(10-11) Ba6Pd2Ag surface [P-31m]
functional: r²SCAN
work function Φ: 2.29 eV